Computed values

* Ba2GaTaO6 (P4/mmm), +2.4% biaxial strain in the (100) plane: PBE+rVV10L theoretical VBM–CBM gap 1.2 eV
* w-BN (P63mc): GW (G0W0@LDA) theoretical VBM–CBM gap 7.1 eV; vs expt.: BN (hexagonal (α-BN), P63/mmc): band gap 6.0 eV (approximate)
* rock salt ZnO: GW (G0W0@PBE) theoretical VBM–CBM gap 2.1 eV; vs expt.: ZnO (P63mc): band gap 3.2 eV (300 K)
* tetragonal SrHfO3 (I4/mcm), under 2.5 GPa: r²SCAN theoretical VBM–CBM gap 4.7 eV; vs expt.: SrHfO3 (cubic perovskite, Pm-3m) at ambient pressure: band gap 6.1 eV
* CsCl-type CsAu (Pm-3m), under 6 GPa: B3LYP theoretical VBM–CBM gap 1.4 eV; vs expt.: CsAu (Pm-3m) at ambient pressure: optical gap 2.5 eV (strong excitonic absorption threshold, weaker absorption at lower energies, optical absorption)
* LiAgMn2O4 (P2/m), no spin: r²SCAN theoretical VBM–CBM gap 0.0 eV
* wurtzite MgTe: GGA-PBEsol theoretical VBM–CBM gap 2.4 eV; vs expt.: band gap 3.49 eV (β, wurtzite, direct)
* WSnS4 (Cmmm), cell parameters taken from VSnS4: rSCAN theoretical VBM–CBM gap 0.0 eV